DFT results

Calculations on the etch step (*O)3Si(OCH3) + HF(g) + H2O(g) → (*O)2SiF(OCH3) + *OH + H2O(g) (HF breaking the Si-O back bond, with H2O as the proton's relay) on α-cristobalite SiO2(101) surface with 4.9 single silanols/nm² (in-plane cell area of 1.63 nm²) with r2SCAN+rVV10 yield a length of the newly formed Si–F bond in the product of 1.59 angstrom and a length of the newly formed O–H bond in the product of 0.96 angstrom.
With r2SCAN+rVV10, we obtain for the etch step (*Si)3Si(OH) + HF(g) → (*Si)2SiF(OH) + *SiH (HF breaking the Si-Si back bond) on hydrogen-terminated silicon (111) with one Si-H bond per top-layer atom (in-plane cell area of 1.15 nm²) a length of the newly formed Si–F bond in the product of 1.62 angstrom and a length of the newly formed Si–H bond in the product of 1.49 angstrom.
Calculations on the etch step (*Ge)(*GeH)(*Si)Si(OH) + HF(g) → (*Ge)(*GeH)SiF(OH) + *SiH (HF breaking the Si-Si back bond) on dimerized Si0.5Ge0.5(100) with OH at the Si end and H at the Ge end of each dimer, on alternating sides of the row (Si site, nearest neighbors before the step: O 1.66 Å, Si 2.36 Å, Ge 2.40 Å, Ge 2.47 Å, bond broken: 2.36 Å, cell area: 1.22 nm²) with r2SCAN+rVV10 (remark: one random arrangement of the alloy) yield a length of the newly formed Si–F bond in the product of 1.61 angstrom and a length of the newly formed Si–H bond in the product of 1.49 angstrom.
Calculations on the etch step (*N)3Si(NH2) + HF(g) + H2O(g) → (*N)3SiF + H2O(g) + NH3(g) (HF replacing NH2, with H2O as the proton's relay) on amorphous Si3N4 functionalized with NH2 (4.3/nm²) and NH (4.3/nm²) (initial d(Si-N) = 1.72, 1.75, 1.77, 1.77 Å at the reacting Si, 1.72 Å bond broken, cell area 1.16 nm²) with r2SCAN+rVV10 (remark: its edge-sharing tetrahedra may be unusually reactive; one patch of a glass that a learned potential made; one site of one small amorphous model; the surface is metastable, as it has a lower form) yield a length of the newly formed Si–F bond in the product of 1.61 angstrom.
Calculations on the etch step (*NH)(*O)SiF2 + HF(g) → (*O)SiF3···*NH2 (HF adding across the Si-N back bond; once the site has reacted with 1 HF) on Si2N2O (amorphous, surface groups per nm²: 1.7 NH2, 3.4 OH, 3.4 NH) (before the step, the reacting Si has bonded neighbors F at 1.58 and 1.60 Å, O at 1.62 Å and N at 1.68 Å, simulation cell area 1.18 nm²) with r2SCAN+rVV10 (remark: its edge-sharing tetrahedra may be unusually reactive; one patch of a glass that a learned potential made; one site of one small amorphous model; the surface is metastable, as it has a lower form) yield a length of the newly formed Si–F bond in the product of 1.67 angstrom and a length of the newly formed N–H bond in the product of 1.02 angstrom.